formula, case, functional, remark, result
Ag in place of one Ru atom 2.1 Å below the Ru(0001) surface, -, BEEF-vdW on rescaled rev-vdW-DF2 geometries, the same calculation in rev-vdW-DF2 missed its lab check on pure metals, substitutional energy of Ag at the Ru site (μ_Ag and μ_Ru from the pure solids) 2.01 eV; segregation energy E_seg with respect to the same type of site at a depth of 4.2 Å (negative if this site is favoured) 0.24 eV
single S-for-Rh substitution in the uppermost atomic plane of Rh(111), S displaced from the lattice site after relaxation, BEEF-vdW on rescaled rev-vdW-DF2 geometries, the same calculation in rev-vdW-DF2 missed its lab check on pure metals, "incorporation energy of S in place of Rh (vs. gaseous H2S less H2 for S, crystalline Rh for the removed atom) -0.58 eV; segregation energy E_seg with respect to the same type of site at a depth of 4.3 Å (negative if this site is favoured) -1.72 eV"
O in place of one Al atom 2.8 Å below the Al-terminated RuAl(100) surface, O relaxes off the site, r2SCAN+rVV10 on rescaled rev-vdW-DF2 geometries, the same calculation in rev-vdW-DF2 missed its lab check on pure metals, "incorporation energy of O in place of Al (vs. gaseous H2O less H2 for O, crystalline Al for the removed atom) 4.78 eV; segregation energy E_seg with respect to the same type of site at a depth of 5.8 Å (negative if this site is favoured) -0.19 eV"
"P_Rh in RhSi(011) (structure type MnP, Si termination, depth 0.8 Å)", "c > a > b cell setting, P does not stay on the site when relaxed", r2SCAN+rVV10 on rescaled rev-vdW-DF2 geometries, "the same calculation in rev-vdW-DF2 missed its lab check on pure metals; metastable, as the impurity lies lower away from the site", substitution energy E_sub with PH3 gas minus 3/2 H2 as the P reservoir and solid Rh as the Rh reservoir 1.74 eV
Cl in place of one Si atom 2.8 Å below the Si/Ti-terminated C54-TiSi2(131) surface, axes a < b < c, rev-vdW-DF2, this method missed its lab check on pure metals, "substitution energy ΔE_sub (Cl source: HCl gas minus 0.5 H2, Si sink: solid Si) 1.57 eV; segregation energy E_seg with respect to the same type of site at a depth of 4.6 Å (negative if this site is favoured) 0.02 eV"
F in place of one N atom in the top plane of the TiN(100) surface, F displaced from the lattice site after relaxation, rev-vdW-DF2, this method missed its lab check on pure metals, "substitution energy (F taken from gaseous HF minus ½ H2, N returned to gaseous NH3 minus 3/2 H2) 0.38 eV; segregation energy E_seg with respect to the same type of site at a depth of 4.3 Å (negative if this site is favoured) -1.36 eV"
Ga in place of one Si atom 1.9 Å below the Si-terminated TaSi2(10-12) surface, -, r2SCAN+rVV10 on rescaled rev-vdW-DF2 geometries, the same calculation in rev-vdW-DF2 missed its lab check on pure metals, substitution energy E_sub with GaH3 gas minus 3/2 H2 as the Ga reservoir and solid Si as the Si reservoir -0.82 eV; segregation energy E_seg with respect to the same type of site at a depth of 4.2 Å (negative if this site is favoured) 0.25 eV
substitutional Ge on one Si site 4.5 Å below the Si-terminated IrSi(011) surface, b < a < c setting, RPBE on rescaled rev-vdW-DF2 geometries, the same calculation in rev-vdW-DF2 missed its lab check on pure metals, substitutional energy of Ge at the Si site (μ_Ge and μ_Si from the pure solids) 0.85 eV
substitutional Zr at a site 2.1 Å below the Mo(110) surface, -, BEEF-vdW on rescaled rev-vdW-DF2 geometries, the same calculation in rev-vdW-DF2 missed its lab check on pure metals, substitutional energy of Zr at the Mo site (μ_Zr and μ_Mo from the pure solids) -0.16 eV; segregation energy E_seg with respect to the same type of site at a depth of 4.4 Å (negative if this site is favoured) 0.07 eV
one phosphorus atom incorporated on the nickel sublattice of NiSi at 4.0 Å below the Ni/Si-terminated (111) face, b < a < c setting, r2SCAN+rVV10 on rescaled rev-vdW-DF2 geometries, the same calculation in rev-vdW-DF2 missed its lab check on pure metals, "incorporation energy of P in place of Ni (P supplied by gaseous PH3 minus 3/2 H2, removed atom added to the ferromagnetic Ni crystal) 2.59 eV"
B substituting for one Co atom at a depth of 0.2 Å in Al/Co-terminated CoAl(110), -, RPBE on rescaled rev-vdW-DF2 geometries, the same calculation in rev-vdW-DF2 missed its lab check on pure metals, "incorporation energy of B in place of Co (B supplied by gaseous BH3 minus 3/2 H2, removed atom added to the ferromagnetic Co crystal) 0.77 eV"
substitutional Ru at the Nb site 0.7 Å below the Si-terminated NbSi2(10-12) surface, -, r2SCAN+rVV10 on rescaled rev-vdW-DF2 geometries, the same calculation in rev-vdW-DF2 missed its lab check on pure metals, substitutional energy of Ru at the Nb site (μ_Ru and μ_Nb from the pure solids) -0.18 eV; segregation energy E_seg with respect to the same type of site at a depth of 4.1 Å (negative if this site is favoured) -0.96 eV
Al/Sc-terminated Al3Sc(111) with one outermost Al atom replaced by As, -, r2SCAN+rVV10 on rescaled rev-vdW-DF2 geometries, "the same calculation in rev-vdW-DF2 missed its lab check on pure metals; run without spin, though it may be magnetic", substitution energy E_sub with AsH3 gas minus 3/2 H2 as the As reservoir and solid Al as the Al reservoir -1.66 eV; segregation energy E_seg with respect to the same type of site at a depth of 4.9 Å (negative if this site is favoured) -1.00 eV
substitutional W on one Si site 4.6 Å below the Si-terminated NiSi2(111) surface, W displaced from the lattice site after relaxation, r2SCAN+rVV10 on rescaled rev-vdW-DF2 geometries, the same calculation in rev-vdW-DF2 missed its lab check on pure metals, substitutional energy of W at the Si site (μ_W and μ_Si from the pure solids) 1.82 eV
I replacing one Si atom at a depth of 0.6 Å in Ni-terminated δ-Ni2Si(100), "c > a > b cell setting, I does not stay on the site when relaxed", rev-vdW-DF2, this method missed its lab check on pure metals; the clean slab may be magnetic, "substitution energy ΔE_sub (I source: HI gas minus 0.5 H2, Si sink: solid Si) -0.36 eV"
Al-terminated θ-CuAl2(001) surface with one Al atom at 2.3 Å depth replaced by F, F displaced from the lattice site after relaxation, BEEF-vdW on rescaled rev-vdW-DF2 geometries, the same calculation in rev-vdW-DF2 missed its lab check on pure metals, "substitution energy ΔE_sub (F source: HF gas minus 0.5 H2, Al sink: solid Al) 0.26 eV; segregation energy E_seg with respect to the same type of site at a depth of 4.7 Å (negative if this site is favoured) -0.06 eV"